DFT results

Task: estimate the r²SCAN+U+rVV10 result for Ni2PdSnO5 [P21] (remark: the magnetic order is undecided).
Answer: max. atomic moment 1.65 Bohr magnetons, μ_0M 0.11 T and energy advantage of parallel spin alignment over the best alternative arrangement -26.9 meV per magnetic atom

Q: What does r²SCAN+rVV10 give for Si3O4N2H2 [Cc]?
A: The V/N is 11 Å^3/atom.

Q: What does PBEsol give for Mg2NiRh5Si2 [P4/mbm]?
A: The V/N is 14 Å^3/atom.

Task: estimate the r²SCAN result for Zr2Zn2Sn [Pmmm].
Answer: ρ 7.55 g/cm3, decomposition energy (negative if stable) 73 meV/atom, cohesive energy (E_coh) 3.93 eV atom⁻¹ and DOS at E_F 0.44 per eV per atom

Q: What does diffusion Monte Carlo on cohesion (with LDA's fixed nodes, against r²SCAN) give for Al2SbAs [I-42d]?
A: The DMC correction to the cohesive energy is 0.01 eV atom⁻¹.

Task: estimate the r²SCAN+rVV10 result for Co2NbMoS6 [C2/m].
Answer: total magnetic moment per atom 0.0 μB per atom

Task: estimate the r²SCAN+rVV10 result for WO3(NO)(NO3) [Cm].
Answer: total magnetic moment per atom 0.0 μB per atom

Task: estimate the r²SCAN+U result for NiAsO4 [P21/c].
Answer: calculated band gap 0.2 eV

Task: estimate the HSE06 result for Ca3AsP [Pnma].
Answer: calculated direct band gap 1.52 eV

Task: estimate the r²SCAN result for CuZrO3 [P21].
Answer: enthalpy of formation -2.5 eV atom⁻¹

Q: What does r²SCAN+U give for Ti2RuO6 [P-421m]?
A: The total magnetic moment per atom is 0.0 μB per atom.

Q: What does PBEsol+DMFT at 600 K with a fixed double counting give for Co7Si [Im-3m] (double counting: fixed, bands: pbesol, kelvin: 600)?
A: The magnetic-ion character at the poorer band edge in DMFT, set to 0 if gapless or if a wide band determines the gap is 0.00 % and the mean persistent Co moment (DMFT) is 0.96 Bohr magnetons.

Q: What does r²SCAN give for Ba4O3 [R-3m]?
A: The ρ is 5.40 g/cm3, the cohesive energy (E_coh) is 4.70 eV atom⁻¹ and the DOS at E_F is 0.402 per eV per atom.

Q: What does r²SCAN give for SrCaMoO5 [Pna21]?
A: The enthalpy of formation is -2.8 eV atom⁻¹.

Q: What does r²SCAN+rVV10 give for the (001) surface plane of polylithionite-1M (KLi2AlSi4O10F2) [C2]?
A: The surface energy γ is 0.4 J m⁻².

Task: estimate the r²SCAN result for Fe2Be13B4 [R-3m].
Answer: ρ 3.21 g/cm3, cohesive energy (E_coh) 4.36 eV atom⁻¹ and DOS at E_F 0.079 per eV per atom

Task: estimate the r²SCAN+rVV10 result for GaHfF7 [P-1].
Answer: enthalpy of formation -3.6 eV atom⁻¹

Q: What does r²SCAN give for NiPd6Se4 [P21212]?
A: The V/N is 17 Å^3/atom.

Q: What does PBEsol give for Rh2NbGa [I4/mmm]?
A: The incompressibility is 236 GPa.

Q: What does r²SCAN give for Ca2RuTcO6 [P21/c]?
A: The ρ is 5.44 g/cm3, the decomposition energy (negative if stable) is 6 meV/atom and the cohesive energy (E_coh) is 5.62 eV atom⁻¹.

Q: What does r²SCAN give for AgAl3O5 [C2/m]?
A: The enthalpy of formation is -2.7 eV atom⁻¹.

Q: What does r²SCAN give for Cu3InO3 [C2/c]?
A: The enthalpy of formation is -0.9 eV atom⁻¹.

Task: estimate the r²SCAN+rVV10 result for La2TiWS6 [P-1].
Answer: total magnetic moment per atom 0.0 μB per atom

Task: estimate the r²SCAN result for Pd3B2 [C2/m].
Answer: V/N 11 Å^3/atom

Task: estimate the r²SCAN result for K8Os3Nb5O24 [Pm-3m] (remark: the magnetic order is undecided).
Answer: max. atomic moment 1.14 Bohr magnetons, μ_0M 0.06 T and energy advantage of parallel spin alignment over the best alternative arrangement -126 meV per magnetic atom

Task: estimate the r²SCAN result for AgNiPd3Se4(101) surface [P21] (spin-unpolarized).
Answer: WF 5.2 eV

Task: estimate the r²SCAN result for Ag2ZnRuO4 [C2/c].
Answer: max. atomic moment 1.14 Bohr magnetons, μ_0M 0.00 T and energy advantage of parallel spin alignment over the best alternative arrangement -9 meV per magnetic atom

Q: What does r²SCAN linear response give for La2FeNi9 [Immm] (transition: Curie)?
A: The mean-field Curie temperature from linear-response theory is 581 K, the paramagnetic Curie temperature θ_p from linear-response theory is 581 K and the magnon bandwidth from linear-response theory is 70 meV.

Q: What does r²SCAN+U give for CuMn(CO3)2 [C2/m]?
A: The calculated direct band gap is 1.54 eV.

Q: What does r²SCAN+rVV10 give for Fe2SeS2 [P1]?
A: The V/N is 16 Å^3/atom.

Task: estimate the the learned potential PET-MAD, at its own relaxed structure and not DFT's result for SrGa2GeN4 [P3121].
Answer: V_0 (MLIP-relaxed structure) 12.75 Å^3/atom, ML-potential energy of formation for structures optimised with the same potential -0.618 eV atom⁻¹ and machine-learned force field energy above the hull of competing phases at MLFF-optimised geometries 77 meV/atom

Q: What does r²SCAN give for TiGe3 [P21/m]?
A: The decomposition energy (negative if stable) is 64 meV/atom, the cohesive energy (E_coh) is 4.35 eV atom⁻¹ and the DOS at E_F is 0.17 per eV per atom.